Computed values

compound & system & method & remark & result \\
\hline
Si(100)-(2×1):F with one F per dimer Si atom & recoil ejection of F from the surface, kick 25° from the outward normal at a random open azimuth to the F atom, which has 1 F-Si bond to the surface and is outermost, 1.18 nm² cell at 0 K & HSE06 on r2SCAN geometries & the same calculation in r2SCAN missed its lab check on differences between elements' cohesive energies & frozen-geometry removal energy E$_{rem}$ of neutral F 5.61 eV \\
α-cristobalite SiO2(101) with 4.9 single silanols per nm² & recoil ejection of O from the surface, kick along the outward normal to the O atom, which has 2 O-Si bonds to the surface and lies 1.50 Å below the highest atom, 1.63 nm² cell at 0 K & r2SCAN+rVV10 on r2SCAN geometries & not checked against measurements & frozen-geometry removal energy E$_{rem}$ of neutral O 9.61 eV \\